1. one argon atom introduced into the amorphous TiSi structure, one structural model, bottleneck (highest saddle) of the easiest percolating pathway, distances to Ti: 2.28, 2.30, 2.79 Å, zero-point energy neglected: PBEsol on rescaled r2SCAN geometries (remark: not checked against measurements; for H in metallic glasses such barriers are mostly above the measured ones; a learned potential made the glass) permeation activation energy per atom relative to Ar gas 6.99 eV
2. amorphous SiO2 with 4.1 OH per nm², band of the bend of OH bonded to Si (the higher in wavenumber of 2 such; one mode per cell) at the reacting site after the step O-H* + O-Ru(C5H5)* → (O)2Ru* + CpH (earlier: RuCp2 binds at O-H and loses Cp as CpH), 1.5 nm² cell: rev-vdW-DF2 (remark: such values missed their lab check in r2SCAN+rVV10; one small patch, and a learned potential made the glass; the product may have lower forms) harmonic vibrational wavenumber ν̃ 1091 cm⁻¹
3. theta-alumina, Hf_{Al}–V_{Al} complex, charge -1, spin 1/2, on the Al site with 4 O at a mean 1.77 Å and the Al site with 6 O at a mean 1.93 Å, about Cs symmetry, nucleus: O with 4 Al at 1.80 to 2.07 Å, 2.62 Å from the atom with the most spin, mean of 2 alike: PBEsol on HSE06 geometries ¹⁷O A_iso -4.62 MHz, A_dip(¹⁷O) (A∥ = A_iso + 2A_dip) -7.41 MHz, ¹⁷O quadrupole coupling constant -0.88 MHz, Voronoi spin population of the atom 0.043 electrons
4. gas-phase dissociation PMe2(SiMe3)⁺ → PMe(SiMe3)⁺ (rearranged) + CH3: ωB97M-V//ωB97X-D3(BJ) (remark: not checked against measurements) D(0 K) 2.67 eV
5. bare (100) face of diamond, reconstructed 2×1 with symmetric dimers, Cl atom (bonded to Mo) of intact adsorbed MoO2Cl2, surface coverage 0.99 nm⁻²: r2SCAN+rVV10 (remark: partly dissociated, with a bond stretched by over 18%) r(Cl-Mo) 2.34 angstrom, height above the topmost non-hydrogen atom of the adsorbate-free surface 3.2 angstrom
6. (101̄0) surface of β-Si₃N₄ bearing 4.5 NH₂ and 4.5 NH per square nanometer, band of the rock of CH3 bonded to N (mixed with the antisymmetric N-C stretch of CH3 bonded to N; the 3rd highest in wavenumber of 3 such; 6 modes per cell) at the reacting site after the step N-H* + Hf(NMe2)4 → N-Hf(NMe2)3* + HNMe2, 1.3 nm² supercell: r2SCAN+rVV10 (remark: not checked against measurements; the product may have lower forms) IR intensity per cell from the dynamic dipole normal to the surface 6.9 km/mol
7. wurtzite AlN (P63mc), Ca on Al's site next to Ca on Al's site, charge -1, spin 1/2, about Cs symmetry, nucleus: N with 2 Al at 1.84 Å and 2 Ca at 2.21 to 2.27 Å, with the most spin: PBEsol on HSE06 geometries ¹⁴N isotropic hyperfine coupling constant 11.8 MHz, dipolar hyperfine coupling T of ¹⁴N (A∥ = A_iso + 2T) 27.1 MHz, CQ(¹⁴N) 4.44 MHz, Voronoi spin population of the atom 0.595 electrons
8. surface step Al(CH₃)₂ClI* + Cu* → Al(CH₃)ClI* + Cu(CH₃)* on the Al/Cu-terminated (101) surface of θ-CuAl₂: rev-vdW-DF2 (remark: this method puts whole depositions too far uphill) ΔE_rxn (species adsorbed separately) -0.10 eV
9. amorphous In-Ga oxide (In:Ga = 1:2), O atom (bonded to 4 In; 3.64 Å from the defect) at an O vacancy holding two H (charge 0; as two H on metals; the missing O was bonded to 2 Ga; nearest metals Ga at 1.7 Å, Ga at 1.9 Å, Ga at 2.6 Å, In at 3.4 Å and In at 3.5 Å): LAK on r2SCAN geometries (remark: such values missed their lab check; a learned potential made the glass; includes a lasting rearrangement of the glass) NQCC C_Q for ¹⁷O -2.75 MHz
10. the reaction MoO2F2* + B* → MoO2F* + BF* on Mo(110) precovered with 23.2 B per nm², 1.12 nm² cell: optB88-vdW//rev-vdW-DF2 (remark: the same calculation in rev-vdW-DF2 missed its lab check on clean surfaces' barriers) Ea relative to separately adsorbed reactants 1.21 eV, transition-state destabilisation relative to the clean surface, both energies referenced to the gas (positive = less stable) 2.18 eV
11. clean Si(001)-2×1, with its top layer of As, reaction Pb (adatom) + As (top layer) → Pb (top layer) + As (adatom) (incorporation of an adatom), 2.36 nm² cell: HSE06-D3(BJ)//r2SCAN+rVV10 (remark: not checked against measurements) incorporation energy ΔE (exothermic negative) 1.18 eV
12. a bilayer of GaSe-type GaInSe2 (Se-Ga-In-Se from the bottom) on ZrSe2 sliding from AbC AbbA to AbC BccB stacking, sites lettered from the bottom, anions in capitals, strained to a common lattice: rev-vdW-DF2 (remark: not checked against measurements; sensitive to the choice of valence shells) interlayer binding energy (in AbC AbbA stacking) 18.19 meV/Å², sliding barrier out of AbC AbbA stacking 30.24 meV per unit cell, sliding barrier normalized by interface area, starting from AbC AbbA stacking 2.375 meV/Å^2, sliding barrier per unit cell out of AbC BccB stacking 6.15 meV per unit cell, peak interlayer shear stress (out of AbC AbbA stacking) 456 MPa
13. an As dangling bond (backed by one As, one Ga and one In) near the interface of Al2O3 on As-terminated In0.5Ga0.5As(001), 1.4 Å into the In0.5Ga0.5As from interface 2, the lower As-terminated (001) face of In0.5Ga0.5As against Al2O3, total charge 0, reaction: As-H + H2O → As-OH + H2: r2SCAN meta-GGA (remark: one path at one site in one model; an end point may not be fully relaxed; may include a change elsewhere in the stack; more than one step, with one saddle converged; not checked against measurements) ΔETS relative to a lone neutral passivated DB and H₂O gas 0.89 eV
14. bare Ge(100) p(2×2) surface with tilted dimers, N atom (in C2H6N; bonded to 2 C, and to Ge of the surface) of reacted Sn(NMe2)4 (split into C6H18N3Sn (on Ge) and C2H6N (on Ge)), surface coverage 0.78 nm⁻²: HSE06 ΔSCF on r2SCAN+rVV10 geometries (remark: not checked against measurements; other products may be lower) nitrogen 1s binding energy minus that of nitrogen bonded to 2 carbon atoms and one tin atom in gaseous Sn(NMe2)4 -0.82 eV
15. c-boron nitride, Mg_{B}–V_{N} complex, charge-state-specific ground-state geometry: DD-r2SCAN (remark: not checked against measurements) relaxation volume in charge state +1 with the Fermi level at the valence band maximum 7.6 Å3, relaxation volume for q = +1, EF at the CBM 8.2 Å3, dE_f/dε_∥ ((001) biaxial strain, tension positive, charge state +1, EF = E_VBM) -306 meV/%, dE_f/dε for uniaxial stress ∥ [110] (ε > 0 in tension, q = +1, EF = E_VBM, min. over orientations) -191 meV/%, maximum strain derivative of the defect formation energy over orientations, uniaxial tension along [110], charge state +1, Fermi level at the VBM -117 meV/%
16. 4H-silicon carbide, Ga_{Si}–Sc_{Si} complex, 4H polytype, charge -1, spin 1/2, on the hexagonal site of Si and the quasi-cubic site of Si, about Cs symmetry, nucleus: C with 3 Si at 1.82 to 1.85 Å and 1 Sc at 2.10 Å, 3.59 Å from the atom with the most spin, mean of 2 alike: r2SCAN on HSE06 geometries (remark: in a test radical the isotropic part was over 25% off the all-electron value) carbon-13 contact hyperfine coupling 3.52 MHz, dipolar ¹³C hyperfine coupling constant T (A∥ = a_iso + 2T) 3.33 MHz
17. cubic Al (aluminum) (No. 225), randomly placed Ti atoms on Al sites, 12.0 for every 100 atomic sites of the perfect crystal: DFT (PBEsol) typical spacing from one titanium atom to the closest other titanium atom 2.88 angstrom, typical separation of Ti from its nearest Al neighbour 2.76 angstrom, typical spacing from one aluminum atom to the closest other aluminum atom 2.79 angstrom
18. gallium zinc oxide (amorphous, 2 Ga per 1 Zn), O atom (bonded to 2 Ga and 1 Zn; 3.00 Å from the defect) at an O vacancy (charge 0; the missing O was bonded to 2 Ga and 1 Zn; nearest metals Ga at 1.7 Å, Zn at 1.7 Å, Ga at 2.4 Å, Ga at 3.2 Å and Ga at 3.5 Å): r2SCAN meta-GGA (remark: not checked against measurements; a learned potential made the glass; with the core hole its sign may differ) initial-state ΔBE(O 1s) vs. the O mean in the defect-free film 0.03 eV, O 1s BE shift (initial state only, same atom, defective minus pristine) 0.06 eV
19. HfO₂(1̄11) (monoclinic, fluorinated, 18.3 F/nm²), one impact of a neutral 5 eV F atom, vertical incidence, aimed 0.1 Å from the highest Hf, line passing 0.54 Å from an F at z = +1.8 Å and 0.10 Å from an Hf at z = 0 (z up from the top), slab 0 K, depth below the host's top atom, negative above: r2SCAN molecular dynamics (remark: one trajectory, not a mean) depth of the projectile at t = 73.8 fs -2.17 angstrom, depth of the projectile at t = 92.6 fs -1.72 angstrom, depth of the projectile at t = 121 fs -1.48 angstrom, depth of the projectile at t = 148 fs -1.07 angstrom, depth of the projectile at t = 190 fs -1.38 angstrom, depth of the projectile at t = 229 fs -1.25 angstrom
20. gallium zinc oxide (amorphous, 5 Ga per 1 Zn), O atom (bonded to 3 Ga at 1.85 to 1.94 Å), quenched structure 4, no defects: HSE06 on r2SCAN geometries (remark: such values missed their lab check; a learned potential made the glass) NQCC C_Q for ¹⁷O 6.90 MHz
21. tetragonal HfSiO₄ (hafnium silicate) (No. 141), La_{Hf}–P_{Si} complex, in the q = -2 charge state: r2SCAN meta-GGA (remark: such values missed their lab check) O 1s binding energy shift from the defect-free crystal in the initial-state approximation, for one atom 3.1 Å from the defect centre (lower value of 2 site types at this distance) -0.82 eV, O 1s BE(defective) − BE(pristine), initial state only, single atom, higher-valued of 2 kinds of site at 3.1 Å from the defect centre -0.65 eV, O 1s XPS binding energy shift from the pristine host (initial-state approximation, one atom 3.2 Å away from the defect center) -0.94 eV, O 1s XPS binding energy shift from the pristine host (initial-state approximation, one atom 3.7 Å away from the defect center) -0.94 eV, O 1s XPS binding energy shift from the pristine host (initial-state approximation, one atom 3.9 Å away from the defect center) -0.76 eV, O 1s XPS binding energy shift from the pristine host (initial-state approximation, one atom 4.5 Å away from the defect center) -0.90 eV
22. Al at the Σ9 (114)[1-10] symmetric tilt grain boundary in fcc Rh, substituting for Rh, 3.26 solute atoms per nm²: PBEsol + Landauer transport (remark: the same calculation in r2SCAN missed its lab check on pure metals' clean boundaries; may not be converged) ΔγGB (specific resistance change from the clean GB) 0.046 fΩ m², specific resistance 0.465 fΩ m², mean electron reflection probability 52.3 %, conductance per area from the Landauer formula 1.124 ×10¹⁵ S/m²
23. atomic fluorine adsorbed on platinum (111): RPBE//rev-vdW-DF2 (remark: the same calculation in rev-vdW-DF2 missed its lab check on binding energies) harmonic Gibbs free energy of adsorption at 10 Pa and 200 °C -1.69 eV, harmonic Gibbs free energy of adsorption at 10 Pa and 300 °C -1.49 eV, harmonic Gibbs free energy of adsorption at 10 Pa and 400 °C -1.29 eV
24. orthorhombic IrSi (iridium monosilicide) (No. 62), ruthenium diffusion via vacancies, Ir sublattice, paired with V_Ir, lattice parameters b < a < c: PBEsol on r2SCAN geometries (remark: not checked against measurements) binding energy of the solute–vacancy pair (positive values mean binding) 0.04 eV
25. ordered Hf₀.₅Zr₀.₅O₂ (No. 7), point defect Ta_{Hf}, polar orthorhombic phase, Hf and Zr in alternate (001) planes, charge -2, spin 1/2, about C1 symmetry, nucleus: Hf with 7 O at 2.06 to 2.44 Å, 3.13 Å from the atom with the most spin: r2SCAN on HSE06 geometries (remark: this charge is never the stable one) Voronoi spin population of the atom 0.086 electrons
26. wurtzite beryllium oxide, point defect Sb_{Be}, in the q = +1 charge state: HSE06 (partly with r2SCAN force constants) + T-matrix (remark: not checked against measurements; the defect's scattering is probably a little low; a charged defect's resonance can depend on the cell's size) frequency of the lowest phonon-scattering resonance, sharp or broad, determined from scattering phase shifts 1.9 THz
27. reaction AlH(CH3)2* → AlH(CH3)* + CH3* on Al-terminated RuAl(100) precovered with 1.9 chd per nm², 1.61 nm² cell, chd: 1,3-cyclohexadiene: harmonic transition-state theory on RPBE//rev-vdW-DF2 lg(k_fwd/s⁻¹) at 200 °C 4.0, lg(k_fwd/s⁻¹) at 300 °C 5.6, lg(k_fwd/s⁻¹) at 400 °C 6.8, log10 kb (s⁻¹ per site, unit coverages) at 300 °C 5.7, log10 γ (reaction probability per gas-phase collision with the surface, no blocking by the layer, 300 °C) -4.9
28. bixbyite In2O3 (Ia-3), C on O's site next to F on O's site, charge -1, C1 symmetry, local vibrational mode: the highest of 3: PBEsol at r2SCAN's lattice (remark: its lab check passed, but had no case like this) ω_harm 724 cm⁻¹
29. gas-phase dissociative ionization e⁻ + MgCp(iPr) → Mg(iPr) + Cp⁺ + 2 e⁻: B2GP-PLYP-D3(BJ)//ωB97X-D3(BJ) (remark: not checked against measurements) thermochemical threshold at 0 K 11.76 eV
30. CHCNH2 adsorbed on Co/Si-terminated CoSi2(110): detailed balance with unit sticking on r2SCAN+rVV10//rev-vdW-DF2 (remark: the same calculation in rev-vdW-DF2 missed its lab check on binding energies) log10 of the desorption rate constant in s⁻¹ at 200 °C -15.6, log10 of the desorption rate constant in s⁻¹ at 300 °C -9.7, log10 of the desorption rate constant in s⁻¹ at 400 °C -5.5
31. interstitial H near the nitrided SiO₂/4H-SiC(112̄0) interface, amorphous SiO₂ layer, 2.1 Å away from interface 1, bonded to 1 nitrogen when the charge is +1 and to 1 silicon when it is -1: r2SCAN meta-GGA (remark: one site in one model; one charge is only metastable; its rebonding leaves an atom further out short of a bond; its depth differs with its charge; the same calculation in HSE06 missed its lab check) +1/0 trap level above the valence band edge of 4H-SiC 3.02 eV
32. Sb-doped InGaZnO₄ (R3m, 25% of Zn sites substituted, 3.1×10²¹ cm⁻³), crystal with Ga and Zn in separate layers, ordered array of neutral dopants, lattice fixed at undoped r2SCAN, site symmetry 1, no SOC: LAK on r2SCAN geometries (remark: the same calculation in HSE06 missed its lab check; the host is distorted throughout the cell; another form is close in energy, and other methods may prefer it) electron conductivity effective mass 0.781 m_e, bare free-carrier plasmon energy 2.33 eV